With WC, we obtain for a sheet of ScSbSe3 a CBM effective mass of 0.19 m₀.
With DFT-PBEsol, we obtain for Ga3Al2P5 in R3m a CBM effective mass of 0.36 m₀.